DFT results

Task: estimate the LDA result for In substituting for Ga (site 1 of 5) in Ga5Al3P3As5 (P3m1) (1 in 15).
Answer: computed largest spacing between adjacent energy levels near the Fermi level 0.825 eV and computed energy gap between occupied and unoccupied states 0.825 eV

Task: estimate the HSE06 result for trigonal Pt₃PdCo₈Ni₄ (P3m1).
Answer: density of states within about 0.4 eV of the Fermi energy 0.352 states/eV per atom, spin polarization near the Fermi level -15.72 %, maximum local spin moment 2.215 μ_B and formation energy referenced to the P3m1 phases of NiCo₂Pd and NiCo₂Pt -26.42 meV per atom

Task: estimate the HSE06+D3 result for monoclinic Sn₂ZrS₂Se₄ (C2/m).
Answer: computed band gap 0.97 eV

Q: What does PBEsol give for the orthorhombic Cd₅S₃Se₂ (010) surface (Imm2) (d_slab = 10.5 Å)?
A: The surface energy σ is 0.36 J m-2.